First-principles data

When ordered Hf₀.₇₅Zr₀.₂₅Cu (P4/mmm) is calculated with GGA-PBEsol, the formation energy per atom is -0.10 eV atom⁻¹.